Formula  Space group  Functional  Result
AlMnRh<sub>2</sub>  P4/mmm  DFT (r2SCAN)  colour parameter L* 75; a* 1; CIELAB b* 5; chroma C* 5
AlPd<sub>2</sub>Y<sub>6</sub>  Immm  DFT (r2SCAN)  DOS at the Fermi level 0.72 per eV per atom